Calculated properties

Task: estimate the r²SCAN+rVV10 with HSE06 band edges result for a vacancy on the Te sublattice in Cd2MgTe3 (space group Cc) (Wyckoff site 4a, x = 0.37, y = 0.08, z = 0.12) (remark: further charges may be stable).
Answer: E(+2/0) - E_VBM 0.99 eV, E_CBM - E(+2/0) 1.16 eV, E(0/-2) - E_VBM 1.84 eV and E_CBM - E(0/-2) 0.31 eV